Computed values

SiC (R-3m), (11-20) surface, 13.9 Å film
functional: MACE-MPA-0 (machine-learned potential)
surface energy σ: 1.9 J/m2
experimental value: SiC (phase not stated): mean surface energy = 2.8 J/m² (ceramic)

ordered Hf0.25Zr0.75O2 (Pmm2), O-site N (site 6 of 6), 1/16 substitution
functional: LDA
energy of substitution: 5.8 eV

MoP (P-6m2), (11-20) surface, 8.0 Å film
functional: PBE
work function: 4.7 eV

B4AlSb5 (Imm2)
functional: PBE
average volume per atom: 20 Å3/atom

HfSiO4 (F-43m)
functional: r2SCAN
calculated largest Eg near the Fermi energy: 5.362 eV
calculated highest occupied to lowest unoccupied eigenvalue gap: 5.362 eV
experimental value: HfSiO4 (amorphous): band gap = 6.0 eV

RuB2, (100)-oriented film, about 7 Å thick, with cobalt in place of the outermost ruthenium
functional: PBEsol
average DOS within approximately ±0.2 eV of the Fermi level: 0.409 states/eV per atom

GeP (C2/m), 2D sheet, 2L
functional: PBE+D3(BJ)
remark: doubtful: the k-mesh, or the interpolation on it, may be too coarse
conduction-band effective mass: 0.31 mₑ

ScInN2, (11-20) film, about 7 Å thick, with Y for the outermost Sc
functional: RPBE
ionization potential: 4.1 eV